Computed values

W2S3Se (Cm), nanosheet, 1 layer thick / r2SCAN+rVV10 (remark: doubtful) / CBM depth below vacuum 4.0 eV
Bi4S3Te3 (Cm), (0 1 0) surface, slab thickness = 8.4 Å / RPBE+D3 / CBM depth below vacuum 3.8 eV
Hg2MgS2Se (I-4m2), (100) surface, 4.2 Å film / HSE03 / CBM depth below vacuum 3.8 eV
α-Sn (Fd-3m), (110) surface, 7.0 Å film, hydrogen-capped / PBE / CBM depth below vacuum 4.0 eV
stishovite (silica), (0 0 1) surface, slab thickness = 8.0 Å / r²SCAN / CBM depth below vacuum 3.8 eV; vs experiment: SiO2 (phase not stated): electron affinity 0.9 eV
WMoS4 (Pm), nanosheet, N = 3 layers / optB88-vdW (remark: doubtful) / CBM depth below vacuum 4.5 eV
ZrSiC2 (P6_3mc), (10-10) surface, slab thickness = 8.6 Å / PBEsol / CBM depth below vacuum 2.9 eV
wurtzite ZnSe (P63mc), (10-10) surface, 3.4 Å film / PBEsol / CBM depth below vacuum 3.4 eV; vs experiment: ZnSe (cubic, F-43m): electron affinity 4.09 eV